Computed values

We ran r2SCAN meta-GGA on non-polar orthorhombic (Pbcn) HfO2 with Y on 6.25% of the cation sites, compensating vacancies on 1.56% of the O sites and uncompensated vacancies on 1.56% of the O sites (unstressed, disorder represented by a single Hf$_{30}$Y$_2$O$_{62}$ quasirandom cell) (remark: not checked against measurements; an electronic state is unsure) and found that its E − E_Pca2_1 is 48.4 meV per formula unit.
When the reaction O-H* + AlMe2(OiPr) → O-AlMe(OiPr)* + CH4 (AlMe2(OiPr) = isopropoxodimethylaluminium) at a full inhibitor layer of acetylacetone (enol) (bound by Hacac + OH* → C5H7O2* + H2O; 3.6 per nm²) on a-Al$_2$O$_3$ (7.2 OH/nm²) (surface cell area 1.11 nm², p = 10 Pa) is calculated with transition-state theory on HSE06-D3(BJ)//r2SCAN+rVV10 (remark: not checked against measurements; one patch of a glass that a learned potential made; the slab has a lower form; with estimated vibrations), the activation energy of the reaction from the adsorbed state, from the local Arrhenius slope at 250 °C is 1.71 eV, the decadic logarithm of the rate coefficient in s⁻¹ for reaction out of the adsorbed state at 250 °C is -3.4, the log10 k$_r$ (reverse reaction, k$_r$ in s⁻¹) at 250 °C is -5.2 and the log10 γ (γ = reaction probability per collision) at 250 °C is -10.1.
We ran rev-vdW-DF2 on r2SCAN+rVV10 geometries on one In adatom on free-standing monolayer 1H-MoS$_2$ with a 21.8° pentagon/heptagon tilt grain boundary (S-S bonded) (remark: the same calculation in r2SCAN+rVV10 missed its lab check) and found that its E$_{ads}$ at the most favorable site, referenced to the isolated atom, positive for binding is 2.34 eV, its transition-state energy for penetration relative to the free atom is -0.11 eV, its energy at the most stable site relative to an adatom on the pristine sheet is -1.07 eV and its transition-state energy for passing through the sheet, relative to an adatom on the pristine sheet is 1.16 eV.
When CH$_3$CH$_2$OH* → CH$_2$CH$_2$OH* + H* on Ir(111) is calculated with harmonic transition-state theory on rev-vdW-DF2 (remark: this method missed its lab check on barriers), the base-10 logarithm of the forward reaction rate constant in s⁻¹ at 200 °C is 6.4, the base-10 logarithm of the forward reaction rate constant in s⁻¹ at 300 °C is 7.3, the base-10 logarithm of the forward reaction rate constant in s⁻¹ at 400 °C is 8.0, the log10(k$_{rev}$/s⁻¹) at 300 °C, per site at unit coverages is 5.7 and the base-10 logarithm of the reactive sticking coefficient at 300 °C is -2.8.